[RPBE//r2SCAN+rVV10] H-covered Si(111) surface, apart from the reacting sites, reaction PH3(g) → PH2* + H* (dissociative adsorption) at two neighbouring top atoms (bare Si and bare Si), 1.15 nm² cell (remark: not checked against measurements): precursor-state adsorption energy before reaction (negative = bound) = -0.63 eV, reaction energy with the separated reactants as the zero of energy, to the product = -2.15 eV
[ωB97M-V//r2SCAN+rVV10] hydroxylated α-cristobalite SiO2(101) with 4.9 single silanols per nm², etch step (*O)2Si(OH)2 + H3PO4(g) → (*O)Si(OH)2(OPO(OH)2) + *OH (H3PO4 breaking the Si-O back bond; once the site has reacted with 1 H2O), 1.63 nm² cell (remark: not checked against measurements): adsorption energy of the unreacted molecule (negative = exothermic) = -1.44 eV, reaction energy with the separated reactants as the zero of energy = -0.75 eV, best-site reaction energy, ΔEr, with the separated reactants as the zero of energy = -1.14 eV
[HSE06-D3(BJ)//r2SCAN+rVV10] clean germanium-terminated silicon (001) surface, 2×1, reaction SiHCl3(g) → SiHCl2* + Cl* (dissociative adsorption; the two halves go to the two atoms of one dimer) at whichever two nearby dimer atoms give the lowest path (bare Ge and bare Ge), 2.36 nm² cell (remark: not checked against measurements): precursor-state adsorption energy before reaction (negative = bound) = -0.55 eV, reaction energy with the separated reactants as the zero of energy, to the product = -1.90 eV